rev-vdW-DF2 gives the reaction Ti(CH3)Cp2* → TiCp2* + CH3* on Si/Ti-terminated Ti5Si3(0001) (remark: the program warned about an electronic state) a Ti-C separation at the saddle point for the dissociating bond of 3.20 Å, a transition-state imaginary-mode wavenumber with immobile slab atoms, sign dropped of 141 cm-1, a q_Bader(ads) at the TS of -1.60 e and a ZPVE correction to the forward barrier height of -0.04 eV.